Simulation summary

polar orthorhombic (Pca21) ZrO2 with La on 6.25% of the cation sites and Ta on 6.25% of the cation sites, (001) film at -2% biaxial strain, one quasi-random Zr28La2Ta2O64 cell, uniform polarization reversal with the polar and spacer layers swapping roles | r²SCAN+rVV10 | average volume per cation in the transition-state structure: 33.57 Å^3 | calculated VBM–CBM gap (at the transition state): 4.25 eV
antipolar orthorhombic (Pbca) Hf0.5Zr0.5O2 with Ce on 12.5% of the cation sites, clamped to the polar phase's (111) plane at +2% biaxial strain, in its own lowest orientation, one quasi-random Hf14Zr14Ce4O64 cell | r²SCAN+rVV10 | cell volume normalized per cation site: 35.15 Å^3 | σ_in-plane, mean (+ tensile, − compressive): 7.9 GPa
zinc-blende phase of AlN in which titanium substitutes for 8.33% of the cations and carbon for 8.33% of the anions, fully relaxed, single Al44Ti4C4N44 SQS | r²SCAN+rVV10 | cell volume normalized per cation site: 21.29 Å^3
cubic rocksalt (B1) Al0.75Sc0.25N with magnesium and zirconium substituting 4.17% and 4.17% of the cations, respectively, fully relaxed, single Al32Sc12Zr2Mg2N48 SQS | r²SCAN+rVV10 | cell volume normalized per cation site: 18.67 Å^3
polar orthorhombic (Pca21) Hf0.75Zr0.25O2 with Sc on 6.25% of the cation sites and compensating vacancies on 1.56% of the O sites, fully relaxed, one Hf23Zr7Sc2O63 SQS, uniform shift-across (SA) switching path through Pbcm, O passing through the cation planes | r²SCAN+rVV10 | average volume per cation in the transition-state structure: 32.61 Å^3 | calculated VBM–CBM gap (at the transition state): 3.80 eV
Pca2_1 HfO2:Sr with 3.12% Sr on the cation sublattice and 1.56% compensating plus 3.12% uncompensated V_O on the O sublattice, stress-free boundary conditions, one quasirandom Hf31SrO61 simulation cell, whole-cell polarization switching that swaps polar and spacer layers | r²SCAN+rVV10 | average volume per cation in the transition-state structure: 33.28 Å^3 | calculated VBM–CBM gap (at the transition state): 1.58 eV
Pca2_1 HfO2:La with 6.25% La on the cation sublattice and 1.56% compensating plus 1.56% uncompensated V_O on the O sublattice, zero pressure, single Hf30La2O62 SQS realization, uniform (no nucleation or domain walls) switching through the tetragonal phase | r²SCAN+rVV10 (remark: the tetragonal structure is distorted) | average volume per cation in the transition-state structure: 33.99 Å^3 | calculated VBM–CBM gap (at the transition state): 1.07 eV
HfO2:Ti (Pca2₁, Ti on 6.25% of cation sites), (111) film under -2% biaxial strain, one quasirandom Hf30Ti2O64 supercell, lowest of the unconstrained polarization-reversal paths found, 32 f.u. reversed | r²SCAN+rVV10 | average volume per cation in the transition-state structure: 32.08 Å^3 | calculated VBM–CBM gap (at the transition state): 3.48 eV
cation-deficient wurtzite Al0.75Sc0.25N with 2.08% of cation sites vacant to compensate O on 6.25% of anion sites, (0001) film under +2% biaxial strain, one quasirandom Al35Sc12N45O3 supercell, lowest of the unconstrained polarization-reversal paths found, 48 f.u. reversed | r²SCAN+rVV10 | average volume per cation in the transition-state structure: 22.81 Å^3 | c/a ratio at the saddle point: 1.485 | calculated VBM–CBM gap (at the transition state): 3.30 eV
silicon-doped Hf0.75Zr0.25O2, antipolar orthorhombic phase (Pbca), dopant concentration 3.12% of cation sites, fully relaxed, single Hf23Zr8SiO64 SQS | r²SCAN+rVV10 | cell volume normalized per cation site: 32.88 Å^3
Sr/Hf co-doped zinc-blende AlN (12.5% Sr and 12.5% Hf, as fractions of cation sites), fully relaxed, single Al36Sr6Hf6N48 SQS | r²SCAN+rVV10 | cell volume normalized per cation site: 23.93 Å^3
(V, N)-codoped ZrO2 in the antipolar Pbca structure (6.25% cation and 3.12% anion substitution, respectively), fully relaxed, single Zr30V2O62N2 SQS | r²SCAN+rVV10 | cell volume normalized per cation site: 33.32 Å^3
polar orthorhombic (Pca21) ZrO2 with Zn on 3.12% of the cation sites and compensating vacancies on 1.56% of the O sites, (111) epitaxial film, biaxial strain of +2%, alloy modelled by one Zr31ZnO63 SQS, spatially uniform switching by oxygen transit through the metal planes, via Pbcm | r²SCAN+rVV10 | average volume per cation in the transition-state structure: 34.14 Å^3 | calculated VBM–CBM gap (at the transition state): 3.76 eV
layered hexagonal GaN co-doped with 8.33 cat% Ca and 8.33 cat% Zr, held flat, in-plane lattice fixed to that of wurtzite (0001) at -2% biaxial strain, one Ga40Ca4Zr4N48 special quasirandom structure | r²SCAN+rVV10 | cell volume normalized per cation site: 24.19 Å^3 | axial ratio c/a: 1.704 | σ_in-plane, mean (+ tensile, − compressive): -19.6 GPa
wurtzite GaN co-doped with Mg (16.7% of cation sites) and Ge (16.7% of cation sites), cell relaxed to zero stress, single Ga32Mg8Ge8N48 SQS, all units switched together via the layered hexagonal phase | r²SCAN+rVV10 | average volume per cation in the transition-state structure: 22.12 Å^3 | c/a ratio at the saddle point: 1.367 | calculated VBM–CBM gap (at the transition state): 1.43 eV
nonpolar orthorhombic Pbcn polymorph of HfO2 at an Gd cation fraction of 6.25% and a compensating O-vacancy site fraction of 1.56%, Hf30Gd2O63 SQS supercell, one configuration, matched to the polar phase's (001) plane at -3% biaxial strain, own lowest-energy orientation | r²SCAN+rVV10 | cell volume normalized per cation site: 35.77 Å^3 | σ_in-plane, mean (+ tensile, − compressive): -6.7 GPa
polar orthorhombic (Pca21) HfO2 with N on 1.56% of the anion sites and F on 1.56% of the anion sites, stress-free, Hf32O62NF cell, uniform polarization reversal with oxygen crossing the cation planes, through Pbcm | r²SCAN+rVV10 | average volume per cation in the transition-state structure: 32.44 Å^3 | calculated VBM–CBM gap (at the transition state): 4.43 eV
antipolar orthorhombic (Pbca) ZrO2 with N on 1.56% of the anion sites and H on 1.56% of the anion sites, unstrained Zr32O62NH supercell | r²SCAN+rVV10 | cell volume normalized per cation site: 33.69 Å^3
Hf0.5Zr0.5O2, polar orthorhombic phase (Pca21), (011) epitaxial film, biaxial strain of -2%, alloy modelled by one Hf16Zr16O64 SQS, spatially uniform switching by oxygen transit through the metal planes, via Pbcm | r²SCAN+rVV10 | average volume per cation in the transition-state structure: 32.22 Å^3 | calculated VBM–CBM gap (at the transition state): 4.43 eV
cerium-doped HfO2, antipolar orthorhombic phase (Pbca), dopant concentration 12.5% of cation sites, Hf28Ce4O64 SQS supercell, one configuration, matched to the polar phase's (111) plane at +2% biaxial strain, own lowest-energy orientation | r²SCAN+rVV10 | cell volume normalized per cation site: 34.80 Å^3 | σ_in-plane, mean (+ tensile, − compressive): 8.2 GPa
polar orthorhombic (Pca21) HfO2 with Mg on 3.12% of the cation sites and Ta on 6.25% of the cation sites, stress-free, one quasi-random Hf29Ta2MgO64 cell | r²SCAN+rVV10 | cell volume normalized per cation site: 32.90 Å^3 | average polar anion displacement relative to the fluorite structure: 0.283 angstrom
layered hexagonal (held flat) AlN with Fe on 16.7% of the cation sites, stress-free, one quasi-random Al40Fe8N48 cell | r²SCAN+rVV10 (remark: an electronic state is unsure) | cell volume normalized per cation site: 19.81 Å^3 | axial ratio c/a: 1.253 | N↑ − N↓ spin moment per cell, starting from parallel spins: 38 Bohr magnetons
N-substituted o-ZrO2 (Pca2₁, polar) with N on 3.12% of anion sites and compensating vacancies on 1.56% of O sites, epitaxially matched to polar-phase (111) at 0% in-plane biaxial strain, oriented to minimize its own energy, Zr32O61N2 cell | r²SCAN+rVV10 | cell volume normalized per cation site: 34.04 Å^3 | σ_in-plane, mean (+ tensile, − compressive): 0.2 GPa
polar orthorhombic (Pca21) HfO2 with Y on 6.25% of the cation sites and compensating vacancies on 1.56% of the O sites, (111) film, -2% biaxial strain, Hf30Y2O63 SQS cell, homogeneous polarization switching via the tetragonal phase | r²SCAN+rVV10 | average volume per cation in the transition-state structure: 33.15 Å^3 | calculated VBM–CBM gap (at the transition state): 4.28 eV